formula  symmetry  system  theory  result
Li2PbPuBr8 (lithium lead plutonium bromide)  P-1, No. 2  -  r2SCAN+U  magnetization 0.12 T
B1 C1 Hf2  Cmcm, No. 63  -  r2SCAN  plasma energy ħω_p 4.07 eV; root mean square (RMS) electron velocity on the Fermi surface 5.44 ×10⁵ m/s; bulk resistivity × electron mean free path 16.7 ×10⁻¹⁶ Ω m²; smallest principal plasma frequency 3.23 eV; plasma frequency along the direction where it is highest 5.09 eV; ρλ along the most favorable axis 10.9 ×10⁻¹⁶ Ω m²
YNi2Te3  P21/m  -  r2SCAN  real part ε_1 of the complex permittivity for 633 nm light 3.0; imaginary permittivity ε″ at 633 nm 6.2
MgCoRuSn intermetallic  F-43m, No. 216  -  r2SCAN  magnitude of the Co spin magnetic moment with spin-orbit coupling 1.25 Bohr magnetons
Pd1 Se3 Te1  P-1, No. 2  -  r2SCAN+rVV10  stiffness coefficient c45 1.9 GPa; stiffness coefficient c46 1.0 GPa; stiffness coefficient c56 -0.8 GPa
Ba3Pt7B2  R-3m  -  r2SCAN  G 49.3 GPa; Young's modulus 130 GPa; Poisson's coefficient ν 0.32; volumetric mass density 13.4 g/cm3; inverse volume compressibility 123 GPa; elastic anisotropy (universal index) 0.38
Co4PdAl5 intermetallic  P4/mmm, No. 123  -  r2SCAN  G 108 GPa; Young's modulus 269 GPa; Poisson's coefficient ν 0.25; volumetric mass density 6.61 g/cm3; inverse volume compressibility 176 GPa; elastic anisotropy (universal index) 0.46
Cs2AcCo2O6 (cesium actinium cobalt oxide)  R-3m, No. 166  -  r2SCAN+U  magnitude of the Co spin magnetic moment with spin-orbit coupling 2.47 Bohr magnetons; magnitude of the O spin magnetic moment with spin-orbit coupling 0.21 Bohr magnetons
C16H18N2S2  P21/c  -  r2SCAN+rVV10  occupation n_2p per C atom 2.9; VBM-referenced center of mass of the occupied C 2p partial DOS -4.66 eV; occupation n_1s per H atom 0.7; VBM-referenced center of mass of the occupied H 1s partial DOS -5.35 eV; occupation n_2p per N atom 3.6; VBM-referenced center of mass of the occupied N 2p partial DOS -3.02 eV
C2 Se1 Y2  C2/c, No. 15  -  r2SCAN  PDOS(E_F) of yttrium 4d orbitals per eV per atom of Y 0.34; PDOS(E_F) of carbon 2p orbitals per eV per atom of C 0.23; PDOS(E_F) of selenium 4p orbitals per eV per atom of Se 0.079
As4 F18 Fe1  P21/c, No. 14  -  r2SCAN+U+rVV10  in-plane effective electron mass m*_e,∥ 4.7 m0; electron effective mass for density of states calculations 2.6 m0; effective density of states at the conduction band edge at 300 K 1.1e+20 per cm³; separation between the lowest conduction band and the next one of the same spin 0.00 eV; spin splitting between the conduction band edges 0.18 eV; DOS effective mass m*_DOS (holes) 22 m0
NbCoGa intermetallic  P-62m, No. 189  -  r2SCAN  main component V_zz of the EFG tensor at Nb -7.09 ×10²¹ V/m²; niobium electric field gradient (EFG) asymmetry parameter 0.90; magnitude of e²qQ/h at the Nb site 54.9 MHz; max. NQR freq. (Nb) 8.52 MHz; main component V_zz of the EFG tensor at Ga 5.73 ×10²¹ V/m²; gallium electric field gradient (EFG) asymmetry parameter 0.26
C3H10BaNO9P3  P-1, No. 2  -  r2SCAN+rVV10  stiffness coefficient c11 72.6 GPa; stiffness coefficient c12 20.2 GPa; stiffness coefficient c13 29.7 GPa; stiffness coefficient c22 55.3 GPa; stiffness coefficient c23 27.6 GPa; stiffness coefficient c33 105 GPa
MgRhIrSi (magnesium rhodium iridium silicide)  F-43m, No. 216  Mössbauer signal from 193Ir nuclei  r2SCAN  Ir isomer shift δ (vs. Ir metal) -0.65 mm/s; Ir Mössbauer ΔE_Q 0.00 mm/s
SrAg2NpCl8  P-1  -  r2SCAN+U  E_form -1.7 eV per atom
pyrite CuTe2  -  -  r2SCAN  volume-normalised absorption cross-section of a small spherical particle in water over 400–700 nm 19 μm²/μm³; volume-normalised absorption cross-section of a small spherical particle in water over 700–1350 nm 7.6 μm²/μm³